{"compound": "Zr4NiZn", "space_group": "I422, no. 97", "method": "DFT-PBEsol", "ρ_ph(300 K) along the most conductive axis [μΩ-cm]": 88.96, "ρ_max/ρ_min over crystal directions": 1.76, "phonon-limited electrical resistivity at 77 K from the Ziman formula [μΩ-cm]": 24.46, "phonon-limited (1/ρ)(dρ/dT) at T = 300 K [% per K]": 0.348, "Drude transport lifetime τ_tr at T = 300 K [fs]": 3.5, "plasma frequency (PBEsol) [eV]": 3.34}